crystal  space group  system  theory  result  experimental value
MgSeO₃(100) surface  Pnma, no. 62  8.8 Å film  r²SCAN  surface energy per unit area 0.7 J m⁻²  -
Sc2ZnAl3  R-3m  Nb substituting for Sc, 1 in 8  r²SCAN  unit-cell edge length a 5.310 Å; cell parameter along the c axis 12.71 Å; average nearest-neighbor distance at the 16-coordinate dopant site 3.087 Å; relative change in mean atomic volume -1.827 %  -
SrRh2Ga2  I4/mmm  -  GGA-PBEsol  bulk modulus B 87 GPa  -
NaCNS  Pnma, no. 62  -  GGA-PBEsol  formation energy from the elements -0.3 eV/atom  formation enthalpy -41.73 kcal/mol (thiocyanate, 298 K)